tetragonal potassium cadmium tin sulfide (K2CdSnS4) (I-4), (100) surface plane, 14.5 Å thick layer / vdW-DF2 (remark: doubtful: it includes the strain energy of another functional's geometry) / E_surf: 0.27 J/m²
orthorhombic InTeS (Cmcm), bismuth incorporated on the tellurium sublattice, substitution level 1/12 / WC (remark: doubtful: it includes the strain energy of another functional's geometry) / ΔE_sub: 0.42 eV
cubic Ti-Au-Al compound TiAuAl (F-43m), (110) surface plane, 12.8 Å thick layer / WC (remark: doubtful: it includes the strain energy of another functional's geometry) / E_surf: 1.93 J/m²
Mg2CdZnS3Te (Pm) / PBEsol / mass density: 3.827 g/cm^3 / avg. NN distance rNN: 2.430 Å / unit-cell edge length a: 6.647 Å / unit cell dimension b: 4.144 Å / cell parameter along the c axis: 7.092 Å / β (conventional cell): 90.58 degrees